Calculations on an O vacancy (charge +1; the missing O was bonded to 2 In and 2 Zn; nearest metals In at 1.8 Å, In at 2.1 Å, Zn at 2.2 Å, Zn at 2.3 Å and Ga at 3.4 Å) in amorphous InGaZnO4 of low density (5.24 g/cm³) with LAK on r2SCAN geometries (remark: not checked against measurements; a learned potential made the glass; this form is never the stable one in HSE06) yield a square root of the second central moment of the full EPR spectrum due to In, Ga and H hyperfine interactions of 339.3 mT, an overall ESR hyperfine broadening from In, Ga and H nuclei (standard deviation σ, single dominant nucleus excluded) of 14.0 mT and a spin participation ratio (as a fraction of a cell of about 170 atoms) of 0.042.